Computed values

PtSe (space group No. 84) / r2SCAN+rVV10 / bulk modulus B$_{0}$: 139 GPa
NbVO5 (space group P4/nmm) / DD-RSH-CAM with spin-orbit coupling / calculated difference between the lowest direct and fundamental band gaps (E$_{dir}$ − E$_{g}$) in DD-RSH-CAM: 0.00 eV
AgSbSe$_{3}$ (space group No. 12) / r2SCANh / enthalpy of formation: -0.14 eV atom⁻¹
orthorhombic TbVO$_{3}$ / r2SCAN+U / enthalpy of formation: -3.30 eV atom⁻¹
ThWGe$_{2}$ (103) surface (space group No. 62) / r2SCAN+rVV10 / vacuum work function: 4.03 eV
La$_{2}$Fe$_{2}$Co$_{15}$ (space group No. 166) / r²SCAN / ρ$_{calc}$: 8.37 g cm⁻³ / E$_{hull}$ (compound itself excluded from the hull): 54 meV atom⁻¹ / cohesive energy: 4.65 eV atom⁻¹ / D(E$_{F}$): 0.73 per eV per atom
NdCuOTe (space group P4/nmm) / HSE (remark: 4f moments left out) / magnetic moment: 0.00 μB per atom
Fe$_{3}$SnSi (space group No. 166) / r²SCAN / modulus of elasticity in shear: 73 GPa / Young's modulus of elasticity: 182 GPa